Simulation summary

2×1 reconstruction of the clean Si(001) surface, reaction SiH3Cl(g) → SiH3* + Cl* (dissociative adsorption; the two halves go to facing atoms of two dimer rows) at whichever two nearby dimer atoms give the lowest path (bare Si and bare Si), 2.36 nm² cell; RPBE//r²SCAN+rVV10 (remark: not checked against measurements); E_ads of the unreacted molecule (negative = bound): 0.17 eV
amorphous SiO2 with 4.1 F per nm², etch step (*O)3SiF + COF2(g) → (*O)2SiF2 + *OCOF (COF2 breaking the Si-O back bond), at the Si that starts bonded to F at 1.56, O at 1.61, O at 1.62 and O at 1.64 Å, whose 1.64 Å bond breaks, 1.45 nm² cell; HSE06-D3(BJ)//r²SCAN+rVV10 (remark: not checked against measurements; one patch of a glass that a learned potential made; one site of one small amorphous model; the surface is metastable, as it has a lower form); adsorption energy ΔE_ads of the unreacted species (more negative = more strongly bound): -0.29 eV; energy change on forming the product from the separated reactants: -1.62 eV